DFT results

compound  space group  case  method  remark  result
C14 WBe2  -  Cr_W defect, 1 of 12 replaced  HSE  doubtful: it includes the strain energy of another functional's geometry  substitutional energy 1.47 eV
AlGa2InO6  R-3, No. 148  -  GGA-PBEsol  -  calculated minimum vertical band gap 2.829 eV
MoZrTe4  Cm, No. 8  -  HSE  -  calculated bandgap 0.00 eV
Cu2MgCaP2  P-3m1, No. 164  -  HSE  -  DOS within ~0.4 eV of E_F 0.038 states/eV per atom
SnBePAs  I212121, No. 24  Ga_Sn defect, 1 of 8 replaced  r²SCAN  -  calculated largest energy gap near the Fermi level 0.975 eV; calculated energy of the lowest unoccupied state relative to the highest occupied state 0.000 eV
CoTa4P  I422, No. 97  C_P defect, 1 of 4 replaced  HISS  -  DOS within ~0.4 eV of E_F 0.401 states/eV per atom
SnAg6Mg8  R-3, No. 148  (0001) facet, 11.2 Å thick layer  r²SCAN  -  surface formation energy 0.81 J/m^2
A15 V3Au  Pm-3n  Cd substituting for V, 1 in 24  GGA-PBEsol  -  DOS within ~0.4 eV of E_F 1.288 states/eV per atom
Ga2La3Ge4  -  slab model of the (001) surface, ~8 Å thick, indexed on the ordered crystal's axes, outermost Ga replaced by In  optB88-vdW  -  calculated bandgap 0.00 eV
In3AlPAsSb2  Amm2, No. 38  -  HSE  -  m_e* 0.06 m_0
SrGa2O4  Fd-3m  -  HSE  -  Voigt–Reuss–Hill shear modulus 30.94 GPa; isotropic Young's modulus in the Voigt–Reuss–Hill (VRH) scheme 87.05 GPa; elastic stiffness c11 166.8 GPa; elastic stiffness c12 149.5 GPa; elastic stiffness c44 67.19 GPa; Poisson's ratio ν_H in the Hill approximation 0.406
Mn4CaGe6  I-42m, No. 121  -  HSE  -  DOS within ~0.4 eV of E_F 0.402 states/eV per atom; near-E_F spin polarization -5.26 %; maximum spin magnetic moment on a single atom 2.970 μB